Calculated properties

We ran DFT (PBEsol) on the neutral Sb vacancy (V$_{Sb}$) in zinc-blende AlSb (Sb-rich environment, 32 atoms per supercell) and found that its formation energy is 3.63 eV.